First-principles data

r2SCAN run on ε-Hf₃N₂ finished: hyperbolic bandwidth = 0.00 eV, average interband dielectric loss factor ε″ over the 800–2500 nm band = 28